Crystal & Case & Method & Remark & Result \\
\hline
bare (001) surface of C54-TiSi$_2$ & surface Ti atom (bonded to 7 Si, and to N of the adsorbate; level with the adsorbate-free surface's top heavy atom) beside intact adsorbed aniline, coverage 0.64 per nm² & PBEsol ΔSCF on r2SCAN+rVV10 geometries & its lab check passed, but had no case like this; the thin slab distorts; the surface is metastable, as it has a lower form; its calibration, in a metal, may not carry over; a bond of the surface opens & core-level Ti 2p3/2 binding energy (from the Fermi level, calibrated to one measured line) 453.88 eV \\
gaseous trimethoxo(pentamethylcyclopentadienyl)titanium (Ti(C5Me5)(OMe)3) & Ti atom (bonded to 3 O and 5 C), isolated molecule & RPBE ΔSCF on r2SCAN+rVV10 geometries & its calibration, in a metal, may not carry over; less sure for a transition metal in a compound & core-level Ti 2p3/2 binding energy (from the vacuum level, calibrated to one measured line) 461.26 eV \\
clean (100) surface of TiN & surface Ti atom (bonded to 5 N, and to O of the adsorbate; 0.5 Å above the adsorbate-free surface's top heavy atom) beside reacted N2O (split into N2 (on Ti) and O (on Ti)), coverage 0.86 per nm² & r2SCAN ΔSCF on r2SCAN+rVV10 geometries & its lab check passed, but had no case like this; its calibration, in a metal, may not carry over; other products may be lower & core-level Ti 2p3/2 binding energy (from the Fermi level, calibrated to one measured line) 455.10 eV \\
clean m-HfO$_2$($\bar{1}$11) & Ti atom (bonded to 4 Cl, and to O of the surface) of intact adsorbed TiCl4, coverage 0.76 per nm² & r2SCAN ΔSCF on r2SCAN+rVV10 geometries & its lab check passed, but had no case like this; its calibration, in a metal, may not carry over; less sure, as electrons probably drifted into a level that the hole pulls down; less sure for a transition metal in a compound & core-level Ti 2p3/2 binding energy (from the vacuum level of the adsorbate-free surface, calibrated to one measured line) 463.43 eV \\
hydroxylated anatase TiO2(001), with 4.7 terminal OH per nm² & surface Ti atom (bonded to 6 O; 1.4 Å below the adsorbate-free surface's top heavy atom) beside the adsorbed product of the step O-Ti(OiPr)3* + H2O → O-Ti(OH)(OiPr)2* + iPrOH (earlier: Ti(OiPr)4 binds at O-H and loses OiPr as iPrOH), coverage 0.78 per nm² & r2SCAN ΔSCF on r2SCAN+rVV10 geometries & its lab check passed, but had no case like this; the real surface's full reconstruction is left out; its calibration, in a metal, may not carry over; the product may have lower forms; less sure for a transition metal in a compound & core-level Ti 2p3/2 binding energy (from the vacuum level of the adsorbate-free surface, calibrated to one measured line) 463.18 eV \\
clean (110) surface of RuAl & Ti atom (bonded to 4 O, and to Ru of the surface) of intact adsorbed Ti(OMe)4, coverage 1.00 per nm² & RPBE ΔSCF on r2SCAN+rVV10 geometries & its lab check passed, but had no case like this; its calibration, in a metal, may not carry over; less sure for a transition metal in a compound & core-level Ti 2p3/2 binding energy (from the Fermi level, calibrated to one measured line) 455.12 eV \\
a-InGaZnO$_4$ with OH coverage of 6.9 nm⁻² & Ti atom (in Cl3Ti; bonded to 3 Cl, and to 2 O of the surface) of the adsorbed product of the step O-H* + TiCl4 → O-TiCl3* + HCl, coverage 0.86 per nm² & PBEsol ΔSCF on r2SCAN+rVV10 geometries & its lab check passed, but had no case like this; one small patch, and a learned potential made the glass; the surface is metastable, as it has a lower form; its calibration, in a metal, may not carry over; the product may have lower forms; less sure, as electrons probably drifted into a level that the hole pulls down; less sure for a transition metal in a compound & core-level Ti 2p3/2 binding energy (from the vacuum level of the adsorbate-free surface, calibrated to one measured line) 462.23 eV \\
hydroxylated α-Al$_2$O$_3$(0001) surface with 15.3 bridging OH groups per nm² & Ti atom (bonded to 4 I, and to 3 O of the surface) of intact adsorbed TiI4, coverage 0.73 per nm² & PBEsol ΔSCF on r2SCAN+rVV10 geometries & its lab check passed, but had no case like this; its calibration, in a metal, may not carry over; less sure, as electrons probably drifted into a level that the hole pulls down; less sure for a transition metal in a compound & core-level Ti 2p3/2 binding energy (from the vacuum level of the adsorbate-free surface, calibrated to one measured line) 460.97 eV \\